{"formula": "Ga-Zn-O in the amorphous phase (Ga:Zn at. ratio 1:1)", "case": "O atom (neighbours Ga at 1.85 Å (which has 4 O), Ga at 1.94 Å (4 O), Ga at 2.00 Å (5 O), Zn at 2.13 Å (4 O); 3.28 Å from the defect) at an O vacancy (charge +2; the missing O was bonded to 2 Ga and 1 Zn; nearest metals Ga at 2.7 Å, Ga at 3.2 Å, Ga at 3.3 Å, Zn at 3.4 Å and Ga at 3.5 Å), broadened by 1 eV, energy scale aligned to the experimental peak of ZnO", "xc": "LAK with a full core hole on r2SCAN geometries", "remark": "not checked against measurements; a learned potential made the glass; includes a lasting rearrangement of the glass", "cross section at the 1st of 3 maxima in the O K-edge NEXAFS spectrum [Mb]": 1.52, "O K-edge XAS peak cross-section (peak 2 of 3) [Mb]": 0.70, "σ_abs at the 3rd of 3 O K-edge peaks [Mb]": 0.68}
{"formula": "amorphous Ga-Zn oxide (Ga:Zn = 1:5)", "case": "O atom (of a hydroxyl; neighbours Zn at 1.99 Å (which has 4 O), Zn at 2.09 Å (4 O), Zn at 2.10 Å (4 O); H at 0.968 Å; 0.97 Å from the defect) at interstitial H (charge +1; as a hydroxyl; nearest metals Zn at 2.4 Å, Zn at 2.6 Å, Zn at 2.6 Å, Zn at 3.0 Å and Ga at 3.0 Å), 1 eV broadening, energy scale calibrated to ZnO's measured peak", "xc": "r2SCAN with a full core hole", "remark": "not checked against measurements; a learned potential made the glass", "O K-edge XAS cross section at the maximum of the sole peak [Mb]": 1.30}
{"formula": "Ga-Zn-O in the amorphous phase (Ga:Zn at. ratio 5:1)", "case": "O atom (neighbours Ga at 1.85 Å (which has 4 O), Ga at 1.87 Å (4 O), Ga at 1.91 Å (4 O)), defect-free, melt-quenched sample 4, broadened by 1 eV, energy scale aligned to the experimental peak of ZnO", "xc": "LAK with a full core hole on r2SCAN geometries", "remark": "not checked against measurements; a learned potential made the glass", "cross section at the 1st of 2 maxima in the O K-edge NEXAFS spectrum [Mb]": 1.27, "O K-edge XAS peak cross-section (peak 2 of 2) [Mb]": 0.42}
{"formula": "InGaZnO4 (amorphous, low density, 4.75 g/cm³)", "case": "O atom (of a hydroxyl; neighbours Zn at 2.01 Å (which has 4 O), Ga at 2.15 Å (5 O), In at 2.30 Å (5 O); H at 0.993 Å; 0.99 Å from the defect) at interstitial H (charge +1; as a hydroxyl; nearest metals Zn at 2.5 Å, Ga at 2.6 Å, Zn at 2.6 Å, In at 2.6 Å and In at 2.8 Å), broadened by 1 eV, energy scale aligned to the experimental peak of ZnO", "xc": "r2SCAN with a full core hole", "remark": "not checked against measurements; a learned potential made the glass", "cross section at the 1st of 2 maxima in the O K-edge NEXAFS spectrum [Mb]": 1.15, "O K-edge XAS peak cross-section (peak 2 of 2) [Mb]": 1.49}
{"formula": "Ga-Zn-O in the amorphous phase (Ga:Zn at. ratio 1:2)", "case": "O atom (neighbours Ga at 1.81 Å (which has 4 O), Ga at 1.83 Å (4 O), Zn at 1.99 Å (4 O)), defect-free, melt-quenched sample 1, broadened by 1 eV, energy scale aligned to the experimental peak of ZnO", "xc": "r2SCAN with a full core hole", "remark": "not checked against measurements; a learned potential made the glass", "cross section at the 1st of 4 maxima in the O K-edge NEXAFS spectrum [Mb]": 1.21, "O K-edge XAS peak cross-section (peak 2 of 4) [Mb]": 0.96, "σ_abs at the 3rd of 4 O K-edge peaks [Mb]": 0.34, "peak absorption cross section σ_peak at the oxygen K edge (4th peak out of 4) [Mb]": 0.38}
{"formula": "In-Zn-O in the amorphous phase (In:Zn at. ratio 1:2)", "case": "O atom (neighbours Zn at 1.92 Å (which has 4 O), Zn at 1.93 Å (4 O), In at 2.25 Å (5 O), In at 2.58 Å (6 O)), defect-free, melt-quenched sample 4, broadened by 1 eV, energy scale aligned to the experimental peak of ZnO", "xc": "r2SCAN with a full core hole", "remark": "not checked against measurements; a learned potential made the glass", "cross section at the 1st of 3 maxima in the O K-edge NEXAFS spectrum [Mb]": 0.88, "O K-edge XAS peak cross-section (peak 2 of 3) [Mb]": 0.52, "σ_abs at the 3rd of 3 O K-edge peaks [Mb]": 0.50}
{"formula": "amorphous In-Ga-Zn oxide (In:Ga:Zn = 2:3:1)", "case": "O atom (neighbours Ga at 1.87 Å (which has 6 O), In at 2.08 Å (6 O), In at 2.12 Å (5 O); 3.84 Å from the defect) at an O vacancy (charge +2; the missing O was bonded to 2 In and 2 Zn; nearest metals In at 1.8 Å, Zn at 2.0 Å, Zn at 2.3 Å, In at 3.0 Å and Ga at 3.3 Å), 1 eV broadening, energy scale calibrated to ZnO's measured peak", "xc": "r2SCAN with half a core hole", "remark": "not checked against measurements; a learned potential made the glass", "cross section at the 1st of 5 maxima in the O K-edge NEXAFS spectrum [Mb]": 0.85, "O K-edge XAS peak cross-section (peak 2 of 5) [Mb]": 0.77, "σ_abs at the 3rd of 5 O K-edge peaks [Mb]": 0.73, "peak absorption cross section σ_peak at the oxygen K edge (4th peak out of 5) [Mb]": 1.06, "peak absorption cross section σ_peak at the oxygen K edge (5th peak out of 5) [Mb]": 0.44}
{"formula": "In-Ga-O in the amorphous phase (In:Ga at. ratio 2:1)", "case": "O atom (neighbours Ga at 2.07 Å (which has 6 O), In at 2.11 Å (6 O), In at 2.14 Å (6 O), In at 2.42 Å (7 O); 3.67 Å from the defect) at an O vacancy (charge +2; the missing O was bonded to 2 In and 2 Ga; nearest metals In at 1.8 Å, Ga at 2.1 Å, In at 2.2 Å, Ga at 2.6 Å and Ga at 3.4 Å), broadened by 1 eV, energy scale aligned to the experimental peak of ZnO", "xc": "r2SCAN with a full core hole", "remark": "not checked against measurements; a learned potential made the glass; includes a lasting rearrangement of the glass", "cross section at the 1st of 2 maxima in the O K-edge NEXAFS spectrum [Mb]": 1.08, "O K-edge XAS peak cross-section (peak 2 of 2) [Mb]": 0.86}
{"formula": "In-Zn-O in the amorphous phase (In:Zn at. ratio 1:5)", "case": "O atom (of a hydroxyl; neighbours Zn at 1.99 Å (which has 4 O), Zn at 2.04 Å (4 O), Zn at 2.16 Å (5 O); H at 1.024 Å; 1.02 Å from the defect) at interstitial H (charge +1; as a hydroxyl; nearest metals Zn at 2.2 Å, Zn at 2.4 Å, Zn at 2.5 Å, Zn at 2.6 Å and Zn at 3.0 Å), broadened by 1 eV, energy scale aligned to the experimental peak of ZnO", "xc": "LAK with a full core hole on r2SCAN geometries", "remark": "not checked against measurements; a learned potential made the glass; includes a lasting rearrangement of the glass", "cross section at the 1st of 2 maxima in the O K-edge NEXAFS spectrum [Mb]": 1.05, "O K-edge XAS peak cross-section (peak 2 of 2) [Mb]": 1.03}
{"formula": "In-Zn-O in the amorphous phase (In:Zn at. ratio 5:1)", "case": "O atom (neighbours Zn at 1.98 Å (which has 4 O), In at 2.08 Å (5 O), In at 2.15 Å (6 O)), defect-free, melt-quenched sample 3, broadened by 1 eV, energy scale aligned to the experimental peak of ZnO", "xc": "r2SCAN with a full core hole", "remark": "not checked against measurements; a learned potential made the glass", "cross section at the 1st of 3 maxima in the O K-edge NEXAFS spectrum [Mb]": 0.91, "O K-edge XAS peak cross-section (peak 2 of 3) [Mb]": 0.73, "σ_abs at the 3rd of 3 O K-edge peaks [Mb]": 0.41}
{"formula": "amorphous oxide with a metal composition of In:Ga:Zn = 2:1:1", "case": "O atom (neighbours Zn at 1.91 Å (which has 4 O), In at 2.09 Å (5 O), In at 2.16 Å (6 O), Ga at 2.31 Å (4 O); 2.34 Å from the defect) at an O vacancy (charge 0; the missing O was bonded to 1 In, 1 Ga and 2 Zn; nearest metals In at 1.5 Å, Ga at 1.8 Å, Zn at 1.8 Å, Zn at 2.8 Å and Ga at 3.7 Å), broadened by 1 eV, energy scale aligned to the experimental peak of ZnO", "xc": "r2SCAN with a full core hole", "remark": "not checked against measurements; a learned potential made the glass", "cross section at the 1st of 3 maxima in the O K-edge NEXAFS spectrum [Mb]": 0.99, "O K-edge XAS peak cross-section (peak 2 of 3) [Mb]": 0.98, "σ_abs at the 3rd of 3 O K-edge peaks [Mb]": 0.62}
{"formula": "In-Ga-O in the amorphous phase (In:Ga at. ratio 1:5)", "case": "O atom (of a hydroxyl; neighbours Ga at 1.87 Å (which has 4 O), Ga at 2.06 Å (5 O); H at 0.972 Å; 0.97 Å from the defect) at interstitial H (charge +1; as a hydroxyl; nearest metals Ga at 2.4 Å, Ga at 2.5 Å, Ga at 2.6 Å, Ga at 2.8 Å and Ga at 3.1 Å), broadened by 1 eV, energy scale aligned to the experimental peak of ZnO", "xc": "r2SCAN with half a core hole", "remark": "not checked against measurements; a learned potential made the glass; includes a lasting rearrangement of the glass", "O K-edge XAS cross section at the maximum of the sole peak [Mb]": 1.36}
{"formula": "glassy In2O3", "case": "O atom (neighbours In at 2.16 Å (which has 5 O), In at 2.17 Å (5 O), In at 2.21 Å (5 O), In at 2.22 Å (6 O)), defect-free, melt-quenched sample 6, broadened by 1 eV, energy scale aligned to the experimental peak of ZnO", "xc": "r2SCAN with a full core hole", "remark": "not checked against measurements; a learned potential made the glass", "cross section at the 1st of 4 maxima in the O K-edge NEXAFS spectrum [Mb]": 1.28, "O K-edge XAS peak cross-section (peak 2 of 4) [Mb]": 0.78, "σ_abs at the 3rd of 4 O K-edge peaks [Mb]": 0.65, "peak absorption cross section σ_peak at the oxygen K edge (4th peak out of 4) [Mb]": 0.33}
{"formula": "amorphous In-Ga-Zn oxide (In:Ga:Zn = 4:2:3)", "case": "O atom (neighbours In at 2.07 Å (which has 5 O), In at 2.10 Å (6 O), In at 2.17 Å (6 O)), defect-free, quenched sample 5, 1 eV broadening, energy scale calibrated to ZnO's measured peak", "xc": "r2SCAN with half a core hole", "remark": "not checked against measurements; a learned potential made the glass", "cross section at the 1st of 2 maxima in the O K-edge NEXAFS spectrum [Mb]": 1.00, "O K-edge XAS peak cross-section (peak 2 of 2) [Mb]": 1.02}
{"formula": "In-Zn-O in the amorphous phase (In:Zn at. ratio 2:1)", "case": "O atom (neighbours In at 2.09 Å (which has 5 O), In at 2.12 Å (5 O), In at 2.13 Å (6 O)), defect-free, melt-quenched sample 1, broadened by 1 eV, energy scale aligned to the experimental peak of ZnO", "xc": "r2SCAN with a full core hole", "remark": "not checked against measurements; a learned potential made the glass", "cross section at the 1st of 2 maxima in the O K-edge NEXAFS spectrum [Mb]": 1.17, "O K-edge XAS peak cross-section (peak 2 of 2) [Mb]": 0.68}
{"formula": "amorphous oxide with a metal composition of In:Ga:Zn = 5:1:6", "case": "O atom (neighbours In at 2.09 Å (which has 6 O), In at 2.10 Å (6 O), In at 2.23 Å (6 O)), defect-free, melt-quenched sample 6, broadened by 1 eV, energy scale aligned to the experimental peak of ZnO", "xc": "r2SCAN with half a core hole", "remark": "not checked against measurements; a learned potential made the glass", "cross section at the 1st of 4 maxima in the O K-edge NEXAFS spectrum [Mb]": 1.09, "O K-edge XAS peak cross-section (peak 2 of 4) [Mb]": 0.75, "σ_abs at the 3rd of 4 O K-edge peaks [Mb]": 1.01, "peak absorption cross section σ_peak at the oxygen K edge (4th peak out of 4) [Mb]": 0.46}
{"formula": "Ga-Zn-O in the amorphous phase (Ga:Zn at. ratio 2:1)", "case": "O atom (of a hydroxyl; neighbours Zn at 1.91 Å (which has 4 O), Ga at 2.03 Å (5 O); H at 0.974 Å; 0.97 Å from the defect) at interstitial H (charge +1; as a hydroxyl; nearest metals Zn at 2.4 Å, Zn at 2.5 Å, Ga at 2.6 Å, Zn at 2.7 Å and Ga at 3.0 Å), broadened by 1 eV, energy scale aligned to the experimental peak of ZnO", "xc": "r2SCAN with a full core hole", "remark": "not checked against measurements; a learned potential made the glass; includes a lasting rearrangement of the glass", "cross section at the 1st of 2 maxima in the O K-edge NEXAFS spectrum [Mb]": 1.17, "O K-edge XAS peak cross-section (peak 2 of 2) [Mb]": 0.44}
{"formula": "In-Zn-O in the amorphous phase (In:Zn at. ratio 1:1)", "case": "O atom (neighbours Zn at 1.99 Å (which has 4 O), Zn at 2.05 Å (4 O), Zn at 2.06 Å (4 O), In at 2.26 Å (5 O)), defect-free, melt-quenched sample 6, broadened by 1 eV, energy scale aligned to the experimental peak of ZnO", "xc": "LAK with a full core hole on r2SCAN geometries", "remark": "not checked against measurements; a learned potential made the glass", "cross section at the 1st of 3 maxima in the O K-edge NEXAFS spectrum [Mb]": 1.10, "O K-edge XAS peak cross-section (peak 2 of 3) [Mb]": 0.73, "σ_abs at the 3rd of 3 O K-edge peaks [Mb]": 0.59}
{"formula": "In-Ga-O in the amorphous phase (In:Ga at. ratio 1:2)", "case": "O atom (neighbours In at 2.11 Å (which has 6 O), In at 2.20 Å (5 O), In at 2.24 Å (5 O), In at 2.29 Å (6 O)), defect-free, melt-quenched sample 2, broadened by 1 eV, energy scale aligned to the experimental peak of ZnO", "xc": "r2SCAN with half a core hole", "remark": "not checked against measurements; a learned potential made the glass", "cross section at the 1st of 4 maxima in the O K-edge NEXAFS spectrum [Mb]": 1.08, "O K-edge XAS peak cross-section (peak 2 of 4) [Mb]": 0.85, "σ_abs at the 3rd of 4 O K-edge peaks [Mb]": 0.91, "peak absorption cross section σ_peak at the oxygen K edge (4th peak out of 4) [Mb]": 0.47}
{"formula": "In-Zn-O in the amorphous phase (In:Zn at. ratio 1:3)", "case": "O atom (of a hydroxyl; neighbours Zn at 1.91 Å (which has 4 O), In at 2.16 Å (5 O), In at 2.17 Å (6 O); H at 1.073 Å; 1.07 Å from the defect) at interstitial H (charge +1; as a hydroxyl; nearest metals Zn at 2.4 Å, Zn at 2.5 Å, In at 2.6 Å, In at 2.7 Å and In at 2.7 Å), broadened by 1 eV, energy scale aligned to the experimental peak of ZnO", "xc": "LAK with a full core hole on r2SCAN geometries", "remark": "not checked against measurements; a learned potential made the glass", "cross section at the 1st of 2 maxima in the O K-edge NEXAFS spectrum [Mb]": 0.77, "O K-edge XAS peak cross-section (peak 2 of 2) [Mb]": 1.37}
{"formula": "amorphous oxide with a metal composition of In:Ga:Zn = 2:1:2", "case": "O atom (neighbours Ga at 1.91 Å (which has 4 O), Zn at 2.02 Å (4 O), Zn at 2.15 Å (4 O), In at 2.18 Å (5 O); 2.38 Å from the defect) at an O vacancy (charge +2; the missing O was bonded to 1 In, 1 Ga and 2 Zn; nearest metals Ga at 2.1 Å, Zn at 2.4 Å, In at 2.6 Å, Zn at 2.8 Å and In at 3.1 Å), broadened by 1 eV, energy scale aligned to the experimental peak of ZnO", "xc": "LAK with a full core hole on r2SCAN geometries", "remark": "not checked against measurements; a learned potential made the glass; includes a lasting rearrangement of the glass", "cross section at the 1st of 4 maxima in the O K-edge NEXAFS spectrum [Mb]": 1.04, "O K-edge XAS peak cross-section (peak 2 of 4) [Mb]": 0.45, "σ_abs at the 3rd of 4 O K-edge peaks [Mb]": 0.44, "peak absorption cross section σ_peak at the oxygen K edge (4th peak out of 4) [Mb]": 0.43}
{"formula": "amorphous In-Ga-Zn oxide (In:Ga:Zn = 3:2:1)", "case": "O atom (of a hydroxyl; neighbours Ga at 1.90 Å (which has 4 O), Zn at 2.00 Å (5 O); H at 1.000 Å; 1.0 Å from the defect) at interstitial H (charge +1; as a hydroxyl; nearest metals Ga at 2.2 Å, Ga at 2.4 Å, Zn at 2.5 Å, In at 3.0 Å and In at 3.0 Å), 1 eV broadening, energy scale calibrated to ZnO's measured peak", "xc": "LAK with a full core hole on r2SCAN geometries", "remark": "not checked against measurements; a learned potential made the glass", "O K-edge XAS cross section at the maximum of the sole peak [Mb]": 1.78}
{"formula": "amorphous oxide with a metal composition of In:Ga:Zn = 1:3:6", "case": "O atom (neighbours Ga at 1.86 Å (which has 4 O), Ga at 1.88 Å (4 O), Zn at 1.90 Å (4 O)), defect-free, melt-quenched sample 5, broadened by 1 eV, energy scale aligned to the experimental peak of ZnO", "xc": "r2SCAN with a full core hole", "remark": "not checked against measurements; a learned potential made the glass", "cross section at the 1st of 2 maxima in the O K-edge NEXAFS spectrum [Mb]": 1.21, "O K-edge XAS peak cross-section (peak 2 of 2) [Mb]": 0.39}
{"formula": "amorphous oxide with a metal composition of In:Ga:Zn = 1:2:1", "case": "O atom (neighbours Ga at 1.90 Å (which has 4 O), Zn at 1.99 Å (4 O), Zn at 2.00 Å (5 O), In at 2.19 Å (5 O)), defect-free quenched model 5 in its rearranged, lower-energy state, convolved with a 1 eV broadening function, energy axis calibrated on the observed ZnO peak", "xc": "LAK with a full core hole on r2SCAN geometries", "remark": "not checked against measurements; a learned potential made the glass", "cross section at the 1st of 2 maxima in the O K-edge NEXAFS spectrum [Mb]": 1.37, "O K-edge XAS peak cross-section (peak 2 of 2) [Mb]": 0.57}